First-principles data

According to WC, AuS$_2$Y (No. 166) has an atomic volume of 26.0 Å³/atom.
According to DFT-LDA, RbHS (P21/m) (+0.75% biaxial strain in the (010) plane) has an atomic volume of 23.9 Å³/atom.
At the EAM (force field) level, CoTa$_3$ (No. 123) shows an elastic tensor component C$_{44}$ of 78.70 GPa, a Poisson's ratio (Voigt–Reuss–Hill average) of 0.355, a longitudinal wave velocity of the polycrystalline aggregate of 3.863 km/s, a transverse acoustic velocity v$_T$ in polycrystalline form of 1.831 km/s and a Debye temperature from elastic constants of 242.4 K.
At the GGA-PBEsol level, aluminium vanadate (No. 63) shows a static dielectric constant ε$_0$ of 9.3.
At the r²SCAN level, Tl2ZrF6 (P-3m1) shows a computed E$_{gap}$ of 5.39 eV.
According to HSE, InIrO$_4$ (No. 109) has a computed E$_{gap}$ of 0.00 eV.
At the HSE06+D3 level, BrHgI$_2$ (No. 1) shows a calculated density of 5.316 g/cm^3, an average nearest-neighbour interatomic distance of 2.564 Å, a cell parameter a of 7.248 Å, a b-axis length of 7.250 Å, a unit-cell edge length c of 7.969 Å and a mean shortest distance from Br to any other atom of 2.462 Å.
At the HSE06+D3 level, fluorine (No. 166) (at 1 GPa) (remark: doubtful: the pseudopotential, basis or grid may have caused an error) shows a calculated density of 2.219 g/cm^3. When F2 (solid) at ambient pressure is measured, the density is 1.9 g/cm³.
According to r²SCAN, CsSnAlF6 (P1) (remark: doubtful) has a lowest zone-centre optic mode frequency (negative when imaginary) of 26.26 cm-1, an ε$_∞$ (isotropic average) of 2.337 and a long-wavelength index of refraction (isotropic average) of 1.529.
According to LDA (VWN), Ru$_2$SnZr (No. 225) has a density of states N(E) averaged over approximately E$_F$ ± 0.2 eV of 0.124 states/eV per atom.
According to MACE-MPA-0 (machine-learned potential), Ag$_4$InSe$_8$Y$_3$ (No. 12) has a lowest zone-centre optic mode frequency (negative when imaginary) of 21.22 cm-1.
According to GGA-PBEsol, Cd$_2$MgS$_4$Zn (No. 111) has a static dielectric constant ε$_0$ of 8.7.